Computed values

With rev-vdW-DF2, we obtain for the reaction HCl* + O* → OH* + Cl* on Al-terminated γ-TiAl(110) a Cl-H distance in the transition state (breaking bond) of 1.36 Å, a H-O distance in the transition state (forming bond) of 1.59 Å, a magnitude of the transition state's imaginary frequency (rigid slab) of 58 cm-1, a net Bader charge on the adsorbate in the transition state of -1.65 e and a zero-point correction to the forward barrier of 0.01 eV. With rev-vdW-DF2, we obtain for Cl–H bond breaking in HCl* to yield Cl* and H* on Si-terminated IrSi(011) (crystal axes b < a < c) a Cl-H distance in the transition state (breaking bond) of 1.55 Å, a magnitude of the transition state's imaginary frequency (rigid slab) of 317 cm-1, a net Bader charge on the adsorbate in the transition state of -0.22 e and a zero-point correction to the forward barrier of -0.09 eV. Calculations on the reaction HCl* → Cl* + H* on Co/Si-terminated CoSi(100) precovered with 8.5 Cl per nm² (slab area 1.17 × 10⁻¹⁴ cm² per cell) with rev-vdW-DF2 (remark: the surface itself rearranges) yield a Cl-H distance in the transition state (breaking bond) of 1.56 Å, a magnitude of the transition state's imaginary frequency (rigid slab) of 648 cm-1, a net Bader charge on the adsorbate in the transition state of -0.23 e and a zero-point correction to the forward barrier of -0.07 eV. With rev-vdW-DF2, we obtain for Cl–H bond scission in HCl* to give Cl* and H* on Si-terminated tetragonal MoSi₂(112) in the presence of 14.5 preadsorbed O per nm² (slab area 1.24 × 10⁻¹⁴ cm² per cell) (remark: the layer has a lower arrangement that the search missed; the surface itself rearranges; the layer rearranges into a higher form than its reference, and a lower one may exist; may include a further rebuilding of the surface) a Cl-H distance in the transition state (breaking bond) of 1.49 Å, a magnitude of the transition state's imaginary frequency (rigid slab) of 411 cm-1, a net Bader charge on the adsorbate in the transition state of -0.23 e and a zero-point correction to the forward barrier of -0.08 eV. Calculations on the reaction HCl* + O* → OH* + Cl* on Si-terminated C49-TiSi2(021) (axes a < c < b) with rev-vdW-DF2 yield a Cl-H distance in the transition state (breaking bond) of 1.42 Å, a H-O distance in the transition state (forming bond) of 1.44 Å, a magnitude of the transition state's imaginary frequency (rigid slab) of 125 cm-1, a net Bader charge on the adsorbate in the transition state of -1.45 e and a zero-point correction to the forward barrier of -0.01 eV. With rev-vdW-DF2, we obtain for the surface reaction HCl* + O* → OH* + Cl* on the Cu(111) surface a Cl-H distance in the transition state (breaking bond) of 1.30 Å, a H-O distance in the transition state (forming bond) of 3.92 Å, a magnitude of the transition state's imaginary frequency (rigid slab) of 120 cm-1, a net Bader charge on the adsorbate in the transition state of -0.92 e and a zero-point correction to the forward barrier of 0.02 eV. Calculations on the HCl(a) → Cl(a) + H(a) dissociation step on the Si-terminated NbSi₂(10-12) facet with rev-vdW-DF2 (remark: the saddle has no imaginary mode on a rigid slab; the saddle is mainly another motion than the bond's breaking) yield a Cl-H distance in the transition state (breaking bond) of 1.36 Å, a net Bader charge on the adsorbate in the transition state of -0.13 e and a zero-point correction to the forward barrier of -0.02 eV.